compound	symmetry	system	theory	remark	result
W2Fe3P	P63/mmc	(10-10) surface, 4.1 Å film	PBEsol+DMFT	-	largest local d moment surviving at long times in the paramagnet 1.532 μB; largest instantaneous d-shell magnetic moment 2.228 μB; quasiparticle mass enhancement 2.655
spinel MgV2O4	Fd-3m	Ca substituting for V, 25% Ca	PBEsol+DMFT	not the ground state	largest local d moment surviving at long times in the paramagnet 1.506 μB; largest instantaneous d-shell magnetic moment 1.919 μB
W3Cr2N5	P-6m2	neutral Cr vacancy, 40-atom cell	PBEsol+DMFT	doubtful: the result may owe much to the strain of another method's geometry	largest local d moment surviving at long times in the paramagnet 2.520 μB; largest instantaneous d-shell magnetic moment 2.941 μB
iron bismuth oxide (FeBi2O6)	P42/mnm	-	PBEsol+DMFT	-	largest local d moment surviving at long times in the paramagnet 4.602 μB; largest instantaneous d-shell magnetic moment 4.647 μB
potassium lanthanum titanium oxide (KLaTi2O6)	C2/m	-	PBEsol+DMFT	-	largest local d moment surviving at long times in the paramagnet 0.034 μB; largest instantaneous d-shell magnetic moment 1.202 μB
TiTe2	P63mc	-	PBEsol+DMFT	-	largest local d moment surviving at long times in the paramagnet 0.126 μB; largest instantaneous d-shell magnetic moment 1.541 μB; quasiparticle mass enhancement 1.153
Cr-Ru compound CrRu2	P63/mmc	(10-10) surface plane, film thickness 10.7 Å	PBEsol+DMFT	-	largest local d moment surviving at long times in the paramagnet 2.824 μB; largest instantaneous d-shell magnetic moment 3.325 μB
Ni2Zn2Ge	P-3m1	(10-10) surface, 6.8 Å film	PBEsol+DMFT	-	largest local d moment surviving at long times in the paramagnet 0.054 μB; largest instantaneous d-shell magnetic moment 0.933 μB; quasiparticle mass enhancement 1.189